With rev-vdW-DF2, we obtain for an adlayer of atomic N on Si-terminated CoSi2(111) (1.12 nm² cell) a surface work function at 0.9 adsorbates/nm² of 4.97 eV and an average net Bader charge on each adsorbate at 0.9 nm^-2 of -1.86 e. With HSE06 hybrid DFT, we obtain for Ge on Ga's site next to a vacancy of Ga in wurtzite GaN (P63mc) (charge 0, spin 1, about C1 symmetry, nucleus: Ga with 4 N at 1.92 to 1.95 Å, 1.92 Å from the atom with the most spin, the higher in isotropic coupling's size of 2 such) (remark: the isotropic part lacks core polarization) a gallium-69 hyperfine parameter along the principal axis of weakest coupling of -50.8 MHz, an intermediate-magnitude principal value of the ⁶⁹Ga hyperfine tensor of -51.9 MHz and a largest-magnitude principal value of the ⁶⁹Ga hyperfine tensor of -53.1 MHz. With harmonic transition-state theory on optB88-vdW//rev-vdW-DF2, we obtain for the reaction Rh(cod)(Cp)* → Rh(cyclo[CCHCHCHCH])(cod)* + H* on Rh(111) precovered with 10.2 H per nm² (1.57 nm² cell, cod: 1,5-cyclooctadiene) (remark: the same calculation in rev-vdW-DF2 missed its lab check on clean surfaces' barriers; the barrier may be too high, as the path starts above the reactants' lowest state; any barrier to entering the layer is left out; may be too fast, as any rise to the separated fragments isn't counted) a log10 of the reactive sticking probability at 300 °C, assuming no blocking by the layer of 0.0. Calculations on H diffusion into the Al(111) surface (H coverage 2.0 atoms/nm², from the most stable surface site to the most stable subsurface site up to 2.15 Å deep, tunneling neglected) with RPBE + harmonic transition-state theory on rescaled rev-vdW-DF2 geometries and vibrations yield a log₁₀[k(200 °C)/s⁻¹] of 7.4, a log₁₀[k(300 °C)/s⁻¹] of 8.4 and a log₁₀[k(400 °C)/s⁻¹] of 9.1. With r2SCAN meta-GGA, we obtain for Pca2₁ HfO2 with La on 6.25% and Ta on 6.25% of the cation sites (stress-free boundary conditions, one quasirandom Hf28La2Ta2O64 simulation cell, whole-cell polarization switching that swaps polar and spacer layers) (remark: not checked against measurements) an end-point energy difference of the switching path (final minus initial) at fixed dopant arrangement of -3.3 meV per formula unit and a P_sp (half the switching charge along c) of 50.2 μC/cm². Calculations on wurtzite AlN with 16.7% Zn and 16.7% Zr on the cation sublattice (stress-free, single Al32Zn8Zr8N48 special quasirandom structure, collective polarization reversal through the hexagonal-BN-like intermediate) with DFT (PBEsol) (remark: the same calculation in r2SCAN+rVV10 missed its lab check; real films switch at far lower fields) yield an intrinsic E_c from the steepest slope of the path (forward) of 17.4 MV/cm and an intrinsic E_c from the steepest slope of the path (backward) of 17.1 MV/cm. With r2SCAN meta-GGA, we obtain for the N_O defect in amorphous Ga2O3 (site-averaged, E_F at the CBM, relative to ½N2 and ½O2) (remark: a learned potential made the glass; not checked against measurements, and a related check on crystals missed) a formation energy in charge state +1 of 6.13 eV and a formation energy in charge state -1 of 3.45 eV. With r2SCAN+rVV10, we obtain for the reaction S(g) → S(surface) on Mo(110) slab, initially bare, with S surface coverage of 1.2 atoms per square nanometre (surface area of 0.84 nm² per cell) (remark: this method missed its lab check) an average reaction energy from zero to this coverage of -6.41 eV. With r2SCAN+rVV10, we obtain for a Pca2_1 ZrO2 (010) slab in vacuum (6 cation layers) (polar c axis, -1.5% in-plane biaxial strain, unpassivated) (remark: not checked against measurements; the k-mesh can miss a band edge) an electron affinity (EA) based on the bulk conduction band edge, averaged over the top and bottom surfaces of 3.06 eV. With HSE06 (partly with r2SCAN force constants) + T-matrix and Boltzmann transport, we obtain for Zn in an interstitial position (Zn_i) in cubic indium oxide (defect charge +2, carrier-phonon scattering not included) (remark: the same calculation in r2SCAN missed its lab check on dopants that give free carriers; the defect's scattering is probably a little low; rough, as it's largely extrapolated to long waves) a κ_L at 300 K with 1 × 10²¹ defects/cm³ of 4.56 W/(m K). Calculations on the gas-phase dissociation nBuSH → nBu + SH (parent molecule: 1-butanethiol) with ωB97M-V//ωB97X-D3(BJ) (remark: not checked against measurements) yield a bond dissociation energy D_0 of 3.15 eV. With HSE06 hybrid DFT, we obtain for an O vacancy holding one H in amorphous Ga-Zn oxide (Ga:Zn = 1:2) (mean over 3 sites with 4 Zn around the site, Fermi level at the conduction band minimum, against ½O2 and ½H2) (remark: a learned potential made the glass; not checked against measurements) a formation energy in charge state +1 of 3.37 eV.